Simulation summary

Formula	Symmetry	System	Method	Result
In3GaSe2S2	P3m1	-	PET-OMat-S+D3(BJ) (machine-learned potential)	elastic constant C44 8.62 GPa; Poisson's ratio (Hill average) 0.277
HfZr2CN2(0 1 0) surface	Imm2	4.6 Å film	DFT (PBE)	work function 2.5 eV
NbW3S4Se4	P3m1	neutral Se vacancy (site 3 of 4), 36-atom cell	DFT (PBE)	density of states within about 0.4 eV of the Fermi level 0.218 states/eV per atom
IrCuAl4	I422	-	DFT (PBEsol)	density of states within about 0.4 eV of the Fermi level 0.389 states/eV per atom; highest zone-centre vibration of the computed cell 347.9 cm⁻¹